Calculated properties

r2SCAN+rVV10 gives Mg$_{2}$LaSb$_{2}$ in P$\bar{3}$m1 a hyperbolic bandwidth of 0.60 eV and a mean imaginary dielectric constant ε₂ due to interband transitions at wavelengths of 800 to 2500 nm of 4.9.
r2SCAN+rVV10 predicts that NiGe$_{4}$ in P4/mmm has a hyperbolic bandwidth of 0.00 eV and a mean imaginary dielectric constant ε₂ due to interband transitions at wavelengths of 800 to 2500 nm of 43.
r²SCAN predicts that Rh$_{3}$Li in Imm2 has a hyperbolic bandwidth of 0.00 eV and a mean imaginary dielectric constant ε₂ due to interband transitions at wavelengths of 800 to 2500 nm of 63.
r²SCAN predicts that Ir$_{2}$LaSrGe$_{4}$ in Amm2 has a hyperbolic bandwidth of 0.00 eV and a mean imaginary dielectric constant ε₂ due to interband transitions at wavelengths of 800 to 2500 nm of 28.
r²SCAN gives In$_{9}$Co$_{2}$Ba in P6/mmm a hyperbolic bandwidth of 0.00 eV and a mean imaginary dielectric constant ε₂ due to interband transitions at wavelengths of 800 to 2500 nm of 41.
r²SCAN gives In$_{2}$Ba$_{3}$ in C2/c a hyperbolic bandwidth of 0.00 eV and a mean imaginary dielectric constant ε₂ due to interband transitions at wavelengths of 800 to 2500 nm of 27.
r²SCAN predicts that Pd$_{4}$Ca$_{3}$Ge$_{4}$ in Immm has a hyperbolic bandwidth of 0.00 eV and a mean imaginary dielectric constant ε₂ due to interband transitions at wavelengths of 800 to 2500 nm of 34.
r²SCAN gives ZnZr$_{2}$Y in Immm a hyperbolic bandwidth of 0.00 eV and a mean imaginary dielectric constant ε₂ due to interband transitions at wavelengths of 800 to 2500 nm of 34.
r²SCAN gives SnAu$_{2}$Mg in Cmcm a hyperbolic bandwidth of 0.00 eV and a mean imaginary dielectric constant ε₂ due to interband transitions at wavelengths of 800 to 2500 nm of 70.
r2SCAN+rVV10 predicts that Au$_{4}$Sb$_{2}$Te$_{3}$ in C2/m has a hyperbolic bandwidth of 0.00 eV and a mean imaginary dielectric constant ε₂ due to interband transitions at wavelengths of 800 to 2500 nm of 86.
r2SCAN+rVV10 predicts that MnRbSe$_{2}$ in I$\bar{4}$m2 has a hyperbolic bandwidth of 0.00 eV and a mean imaginary dielectric constant ε₂ due to interband transitions at wavelengths of 800 to 2500 nm of 4.7.
r²SCAN gives ordered Ga$_{0.5}$Al$_{0.5}$ in P$\bar{1}$ a hyperbolic bandwidth of 0.00 eV and a mean imaginary dielectric constant ε₂ due to interband transitions at wavelengths of 800 to 2500 nm of 81.
r²SCAN gives La2Mg3Ni2In in Cm a hyperbolic bandwidth of 0.00 eV and a mean imaginary dielectric constant ε₂ due to interband transitions at wavelengths of 800 to 2500 nm of 33.
r²SCAN predicts that In$_{3}$CuSr$_{4}$ in Pmm2 has a hyperbolic bandwidth of 0.11 eV and a mean imaginary dielectric constant ε₂ due to interband transitions at wavelengths of 800 to 2500 nm of 25.
r²SCAN gives Fe2Ni in P-3m1 a hyperbolic bandwidth of 0.00 eV and a mean imaginary dielectric constant ε₂ due to interband transitions at wavelengths of 800 to 2500 nm of 22.
r²SCAN predicts that Pt$_{2}$NiTe$_{4}$ in C2/m has a hyperbolic bandwidth of 0.00 eV and a mean imaginary dielectric constant ε₂ due to interband transitions at wavelengths of 800 to 2500 nm of 56.
r²SCAN predicts that LaAuGa in C2/m has a hyperbolic bandwidth of 0.00 eV and a mean imaginary dielectric constant ε₂ due to interband transitions at wavelengths of 800 to 2500 nm of 33.
r²SCAN gives CrTa$_{12}$ in R$\bar{3}$m a hyperbolic bandwidth of 0.00 eV and a mean imaginary dielectric constant ε₂ due to interband transitions at wavelengths of 800 to 2500 nm of 45.
r²SCAN predicts that Y3Zr4 in P63/m has a hyperbolic bandwidth of 0.00 eV and a mean imaginary dielectric constant ε₂ due to interband transitions at wavelengths of 800 to 2500 nm of 40.
r²SCAN predicts that Ca2Pd2Sn in Immm has a hyperbolic bandwidth of 0.33 eV and a mean imaginary dielectric constant ε₂ due to interband transitions at wavelengths of 800 to 2500 nm of 27.
r²SCAN gives AlGa$_{2}$Ni$_{5}$ in I4/mmm a hyperbolic bandwidth of 0.00 eV and a mean imaginary dielectric constant ε₂ due to interband transitions at wavelengths of 800 to 2500 nm of 40.
r²SCAN gives SnRhYb in P$\bar{6}$2m a hyperbolic bandwidth of 0.00 eV and a mean imaginary dielectric constant ε₂ due to interband transitions at wavelengths of 800 to 2500 nm of 49.
r²SCAN gives Ba2CaAg2 in P4/mbm a hyperbolic bandwidth of 0.00 eV and a mean imaginary dielectric constant ε₂ due to interband transitions at wavelengths of 800 to 2500 nm of 34.
r²SCAN predicts that MgCu3 in I4/mmm has a hyperbolic bandwidth of 0.00 eV and a mean imaginary dielectric constant ε₂ due to interband transitions at wavelengths of 800 to 2500 nm of 15.